formula & symmetry & system & functional & remark & result \\
\hline
2H-MoSe2 & No. 194 & As dopant on a Mo site (As_{Mo}) & r2SCAN+rVV10 with HSE06 band edges & a further charge may be stable; this method missed its lab check & lowest stable net charge -1 e \\
amorphous oxide with a metal composition of In:Ga:Zn = 5:1:3 & - & O atom (bonded to 1 In, 1 Ga and 2 Zn; 3.70 Å from the defect) at an O vacancy (charge 0; the missing O was bonded to 2 In and 2 Zn; nearest metals Zn at 1.7 Å, Zn at 1.8 Å, In at 2.4 Å, In at 2.7 Å and Zn at 2.7 Å) & LAK on r2SCAN geometries & such values missed their lab check; a learned potential made the glass & ¹⁷O QCC (C_Q) -1.38 MHz \\
isolated neutral B–Cl diatomic system & - & most stable electronic state found within the spin-unrestricted approach & scalar-relativistic r2SCAN & - & expectation value of S² at a separation of 0.07 Å 6.00; expectation value of S² at a separation of 0.1 Å 6.00; expectation value of S² at a separation of 0.125 Å 2.01; expectation value of S² at a separation of 0.15 Å 2.00; expectation value of S² at a separation of 0.2 Å 2.00; expectation value of S² at a separation of 0.25 Å 2.00 \\
Sc-doped rutile TiO2 with 1 Sc replacing Ti and 1 interstitial Li per 8 formula units & - & lowest-energy arrangement identified, zero stress, space group P1, ideal rutile cell setting with a ≤ b & r2SCAN+rVV10 & not checked against measurements; functionals disagree on whether it's polar; undoped rutile TiO2 comes out much too soft; includes local shifts around the defects & average a-axis polar displacement of titanium atoms 0.009 Å; average polar shift of Ti in the b direction 0.021 Å; avg. Ti polar shift ∥ c 0.007 Å \\
the reaction SiCl3N(CH3)2* → SiCl2N(CH3)2* + Cl* on Si-terminated tetragonal WSi2(112) & - & - & RPBE//rev-vdW-DF2 & the reactant is unbound in this method, so this means little & activation barrier relative to the adsorbed reactant 0.81 eV \\
amorphous HfO2 film with TiN(001) top and bottom electrodes and 5.2 × 10¹⁴ cm⁻² of extra oxygen & - & N atom (bonded to 5 Ti at 2.01 to 2.12 Å; 3.0 Å from the defect's centre; 2.2 Å into the electrode from the electrode's outer plane) at F on N's site (in the electrode's outer plane) in a stack & LAK ΔSCF on r2SCAN geometries & atoms' shifts narrowly missed their lab check; one small model of the interface; the stack has a lower, rebuilt form; includes a wider rearrangement of the stack; atoms move off their sites & N 1s CLS vs. the same atom with the defect absent -0.46 eV \\
attack by H2O2, with retention of its O–O bond, that ruptures the Si–O bond of a Si(OSiH3)2(OH)-OSiH3 cluster representing SiO2 in aqueous medium & - & plus 3 explicit H2O, etchant conc. 1 M, proceeding associatively & ωB97M-V/SMD//B3LYP-D4 & this method missed its lab check & product complex (PC) electronic energy relative to infinitely separated reactants -15.8 kJ/mol \\
bixbyite In2O3 & Ia-3 & vacancy of In next to interstitial H, charge -1, spin 1/2, on the In site with 6 O at a mean 2.19 Å, about C1 symmetry, nucleus: In with 6 O at 2.06 to 2.29 Å, 2.29 Å from the atom with the most spin & r2SCAN on HSE06 geometries & this charge is never the stable one; the isotropic part lacks core polarization & isotropic part of the ¹¹⁵In hyperfine interaction -58.8 MHz; axial hyperfine parameter b for indium-115 (with A∥ = a + 2b) -2.20 MHz \\
T-phase (P4mm) BaTiO3 (001) layer between two grounded Pt (001) contacts & - & 17 cation planes thick, ending in BaO, at -3% biaxial strain, fcc Pt strained to fit the film, single domain & TASK on r2SCAN+rVV10 geometries & the same calculation in HSE06 missed its lab check; an interface reacted & electron SBH at the interface on the tail side of the polarization vector 0.67 eV; conduction-band offset from the electrode Fermi level (P toward the interface) 0.96 eV; depth of the valence-band maximum below the electrode Fermi level (P away from the interface) 2.05 eV; p-type Schottky barrier with polarisation pointing towards the interface 1.76 eV \\
glassy HfSiO4 & - & one triplet O2 molecule, solute at rest in its lowest-energy site in one amorphous cell, centred 3.04 Å from the nearest atom of the solute-free host, minimum solute–host separation r(O–O) = 2.94 Å & r2SCAN+rVV10 & a learned potential made the glass; the search can miss sites where the gas takes an electron or reacts & molecular Bader charge -0.02 e; guest-to-free-molecule spin moment ratio 0.99; bond length of the molecule 1.224 Å; maximum displacement d_max of any glass atom 0.03 Å; strain energy stored in the glass 0.00 eV \\
orthorhombic IrSi & No. 62 & freestanding 0.42-nm-diameter nanowire oriented along the [001] direction, 6-atom Ir3Si3 repeat unit & r2SCAN & not checked against measurements; partly reconstructed from the ideal cut; magnetic here, unlike the bulk, perhaps spuriously & energy per atom relative to the bulk crystal at 0 K 1.923 eV per atom; excess energy per unit nominal surface area at 0 K 2.26 J/m2 \\
amorphous SiO2 with 4.1 OH/nm² & - & reaction O-H* + Mo(cht)(CO)3 → O-Mo(CO)3(cht·H)* (Mo(cht)(CO)3 = tricarbonyl(cycloheptatriene)molybdenum) at a full inhibitor layer of (dimethylamino)trimethylsilane (bound by SiMe3(NMe2) + H* → SiC3H9* + C2H7N; 2.8 per nm²), simulation cell cross-section 1.45 nm² & rev-vdW-DF2//r2SCAN+rVV10 & not checked against measurements; from a constrained structure, not a true saddle; one patch of a glass that a learned potential made; the slab has a lower form; the true top may be higher & energy of the transition state with respect to the separated reactants 1.81 eV; barrier height measured from the adsorbed state 2.34 eV; ΔE‡ shift of the TS level by the inhibitor (inhibited − uninhibited, best site on each) 1.76 eV \\
cubic ZrC & No. 225 & Ru interstitial defect (Ru_{i}) & r2SCAN & not checked against measurements & heat of solution of Ru from bulk ruthenium 7.47 eV \\
Na/1H-WS2 monolayer with one upper-face S monovacancy (one Na atom, no substrate) & - & at its adsorption site for approach from above, sheet supercell of 80 atoms & r2SCAN+rVV10 & - & highest occupied eigenvalue aligned to the electrostatic vacuum potential on the atom's side -4.48 eV; ε_LUMO relative to E_vac on the atom's side -3.90 eV \\
Mo/W(2 ML)/Mo(110) with the overlayer pseudomorphic, single adatom & - & - & RPBE & the same calculation in r2SCAN+rVV10 missed its lab check on metal adatoms; the added element's arrangement is assumed & adsorption energy relative to the free atom (negative = bound) -4.966 eV \\
aqueous reaction SiF3-N(SiH3)2 + HF2⁻ (Si–N scission, SiN_x cluster model) & - & plus 3 explicit H2O, etchant conc. 1 M, proceeding associatively & DLPNO-CCSD(T)/CBS//B3LYP-D4 plus ωB97M-V/SMD solvation & this method missed its lab check; ωB97M-V's Si-N barriers are far below those from measured etch rates & largest free energy barrier at 25 °C measured from the reactants or any preceding minimum 32.6 kJ/mol; log₁₀(k_TST/s⁻¹) per bond (25 °C, [etchant] = 1 M) 7.1 \\
amorphous oxide with a metal composition of In:Ga:Zn = 1:1:2 & - & O atom (of a hydroxyl; neighbours Zn at 2.13 Å (which has 4 O), In at 2.17 Å (5 O), In at 2.39 Å (5 O); H at 1.018 Å; 1.02 Å from the defect) at interstitial H (charge +1; as a hydroxyl; nearest metals In at 2.5 Å, Zn at 2.5 Å, In at 2.7 Å, In at 2.7 Å and Zn at 2.7 Å) & r2SCAN & not checked against measurements; a learned potential made the glass; without the cell's charged background, about 0.2 eV higher per unit of positive charge; with the core hole its sign may differ & O 1s binding energy shift without final-state effects, relative to the O average in the defect-free film 1.12 eV; initial-state O 1s core-level binding energy shift relative to the same atom in the defect-free structure 1.52 eV \\
loss of F from Al(CH3CH(CH2)CH3)F* forming Al(CH3CH(CH2)CH3)* and F* over Al3Ta(110) (Al-terminated) & - & - & rev-vdW-DF2 & this method puts whole depositions too far uphill & reaction energy with each species adsorbed separately 0.65 eV \\
zinc blende Ge0.5Si0.5 & - & Sr dopant on a Si site (Sr_{Si}) & DD-RSH-CAM & a charge may not be stable & lowest stable net charge -2 e \\
reaction Ru(C6H6)(tmm)(g) + 10 HCOOH(g) → Ru(s) + 20 CO(g) + 16 H2(g) & - & tmm: trimethylenemethane & optB88-vdW//rev-vdW-DF2 & this method missed its lab check, putting depositions too far uphill & electronic energy of reaction 21.37 eV; ΔG_rxn (200 °C, each gas at 1 bar) 0.59 eV; ΔG_rxn (300 °C, each gas at 1 bar) -2.87 eV; ΔG_rxn (400 °C, each gas at 1 bar) -6.36 eV \\
amorphous oxide with a metal composition of In:Ga:Zn = 10:1:1 & - & O atom (bonded to 2 In and 1 Ga; 3.18 Å from the defect) at an O vacancy (charge +2; the missing O was bonded to 3 In; nearest metals In at 2.3 Å, In at 2.5 Å, In at 3.0 Å, In at 3.2 Å and In at 3.5 Å) & r2SCAN & not checked against measurements; a learned potential made the glass; without the cell's charged background, about 0.2 eV higher per unit of positive charge; with the core hole its sign may differ & O 1s binding energy shift without final-state effects, relative to the O average in the defect-free film 0.17 eV; initial-state O 1s core-level binding energy shift relative to the same atom in the defect-free structure 0.02 eV \\
gaseous HfHCl3 & - & name: trichlorohydridohafnium & ωB97M-V without VV10//ωB97X-D3(BJ) & - & net dipole moment 0.15 D \\
bare Rh(111) & - & surface Rh atom (bonded to H and 9 Rh; level with the adsorbate-free surface's top heavy atom; one of 4 alike) beside reacted SiH3 (split into SiH (on Rh) and 2 × H (on Rh)), coverage 1.01 per nm² & r2SCAN ΔSCF on r2SCAN+rVV10 geometries & its lab check passed, but had no case like this; other products may be lower & Rh 3d5/2 core-level binding energy (CLBE, Fermi-level reference, aligned to one measured peak) 306.82 eV; Rh 3d5/2 binding energy shift relative to the substrate peak -0.40 eV; Rh 3d5/2 CLS in the initial-state approximation, relative to the substrate peak -0.45 eV; Rh 3d5/2 final-state shift vs. the substrate line 0.05 eV \\
orthorhombic Y3Rh3Ga8 & No. 71 & r2SCAN-relaxed structure, a < b < c & LAK & - & ballistic conductance per unit area across the (111) plane 0.387 ×10¹⁵ S/m² \\